Computed values

* ZrO2:Si with a 3-fold VO beside the dopant (Δμ(O) = −4.5 eV): VASP (PBEsol, Makov-Payne) thermal depth of the first trapped electron 0.645 eV, E_opt of the first trapped electron 1.44 eV, binding energy 0.823 eV
* VO3 (threefold site) adjacent to Ti and Sc in HfO2 with Δμ(O) = −4.15 eV: VASP (PBEsol, Makov-Payne) thermal depth of the first trapped electron 1.17 eV, relaxation energy for the first trapped electron 0.907 eV, binding energy 1.42 eV